Calculated properties

formula & symmetry & method & remark & formation energy referenced to the I-42d phases of BeZnTe₂ and BeZnSe₂ [meV/atom] \\
\hline
monoclinic BeZnTeSe & Cc & SCAN & doubtful: it includes the strain energy of another functional's geometry & 20.18 \\